Simulation summary

[hybrid DFT (HSE06)] cubic BN, C–vacancy complex (C_N–Vac_B), charge state -1, total spin 1/2, point group approx. Cs: total spin population on the B atoms = -0.02 electrons, total spin population on the C atoms = -0.02 electrons, total spin population on the N atoms = 1.04 electrons
[r2SCAN on HSE06 geometries] low quartz (SiO2), B–S complex (B_Si–S_O), charge state +2, total spin 1/2, approximate point group C1: total spin population on the B atoms = 0.00 electrons, total spin population on the O atoms = 0.30 electrons, total spin population on the S atoms = 0.70 electrons, total spin population on the Si atoms = 0.00 electrons
[r2SCAN on HSE06 geometries] wurtzite GaN [P6_3mc], B–Mn complex (B_Ga–Mn_Ga), net charge 0, spin quantum number 2, approx. C1 local symmetry: total spin population on the B atoms = 0.01 electrons, total spin population on the Ga atoms = 0.10 electrons, total spin population on the Mn atoms = 3.75 electrons, total spin population on the N atoms = 0.13 electrons